Task: estimate the MS0 result for Ge_Sb in Y4SbAsSe2 in P2/m, #10 (sublattice concentration 1/4).
Answer: density of states within about 0.4 eV of the Fermi energy 0.319 states/eV per atom